Simulation summary

1. ordered Sr0.5Ca0.5F2 (P4/nmm): r2SCAN meta-GGA density 3.87 g/cm³, energy above competing phases 33 meV/atom, cohesive energy 5.44 eV/atom
2. Ca2TlN (Cmcm): r2SCAN+rVV10 density 5.69 g/cm³, energy above competing phases -23 meV/atom, cohesive energy 3.73 eV/atom, states at Fermi level 0.30 per eV per atom
3. Ba2CuO2Cl (R-3m): r2SCAN+rVV10 density 4.56 g/cm³, energy above competing phases -11 meV/atom, cohesive energy 4.98 eV/atom
4. NaPt2Cu3 (P6/mmm): r2SCAN meta-GGA density 10.88 g/cm³, cohesive energy 4.13 eV/atom, states at Fermi level 0.38 per eV per atom
5. KZnP (P-6m2): r2SCAN meta-GGA density 3.09 g/cm³, energy above competing phases 7 meV/atom, cohesive energy 2.49 eV/atom
6. GdBO3 (Pm-3m): r2SCAN meta-GGA density 8.40 g/cm³, cohesive energy 6.16 eV/atom
7. Y12Co5Cu2 (Imm2): r2SCAN meta-GGA density 5.46 g/cm³, energy above competing phases 67 meV/atom, cohesive energy 4.30 eV/atom, states at Fermi level 0.79 per eV per atom
8. Ca2Pd2Ga (C2/c): r2SCAN+rVV10 density 5.73 g/cm³, energy above competing phases -33 meV/atom, cohesive energy 4.05 eV/atom, states at Fermi level 0.23 per eV per atom
9. CaFe2O4-type BaDy2O4: r2SCAN meta-GGA density 8.03 g/cm³, energy above competing phases -7 meV/atom
10. γ-MnO2 (C2/m): r2SCAN+U density 4.97 g/cm³ [expt.: MnO2 (phase not stated): density = 5 g/cm³ (298 K)]
11. IrSiAs (Pmn21): r2SCAN meta-GGA density 10.03 g/cm³, cohesive energy 5.40 eV/atom, states at Fermi level 0.02 per eV per atom
12. Ta2Ni3Si (P63/mmc): r2SCAN meta-GGA density 12.21 g/cm³, energy above competing phases 19 meV/atom, cohesive energy 6.26 eV/atom, states at Fermi level 0.58 per eV per atom
13. Cs5HoTe4 (P-4m2): DFT (PBE) density 3.65 g/cm³, energy above competing phases 55 meV/atom
14. TiNb2Ni9 (Pmmn): r2SCAN meta-GGA density 8.90 g/cm³, energy above competing phases 20 meV/atom, cohesive energy 5.27 eV/atom, states at Fermi level 0.66 per eV per atom
15. NbVB (Fmmm): DFT (PBE) density 6.99 g/cm³, cohesive energy 6.63 eV/atom, states at Fermi level 0.72 per eV per atom
16. K2AuPSe4 (P21/m): r2SCAN+rVV10 density 4.54 g/cm³, cohesive energy 3.24 eV/atom